Calculated properties

crystal; space group; case; theory; remark; result
β-SiC; -; Be dopant on a C site (Be_{C}); r2SCAN; this charge state isn't settled; "Q_Bader(Be), q = +2 1.56 e; Q_Bader(Be), q = +1 1.34 e; Q_Bader(Be), q = 0 1.34 e"
diamond-cubic Ge; Fd-3m; Be on Ge's site; r2SCAN; -; Q_Bader(Be), q = -2 1.49 e
beta-Si3N4; -; Be dopant on a Si site (Be_{Si}); r2SCAN; -; "Q_Bader(Be), q = 0 1.74 e; Q_Bader(Be), q = -1 1.74 e; Q_Bader(Be), q = -2 1.74 e"
zinc blende GaAs; F-43m, #216; Be dopant on a Ga site (Be_{Ga}); r2SCAN; -; Q_Bader(Be), q = -1 1.57 e